DFT results

a free-standing (201) film of 8 cation layers cut from antipolar orthorhombic (Pbca) Hf0.5Zr0.5O2, indexed on a 10.0 × 5.2 × 5.1 Å cell, Hf and Zr in alternate planes, bare; r2SCAN+rVV10 (remark: not checked against measurements); effective coordination number in cation layer 1 (counted from the surface, mean of both faces): 4.8; effective coordination number in cation layer 2 (counted from the surface, mean of both faces): 6.5; effective coordination number in cation layer 3 (counted from the surface, mean of both faces): 6.9; effective coordination number in cation layer 4 (counted from the surface, mean of both faces): 6.8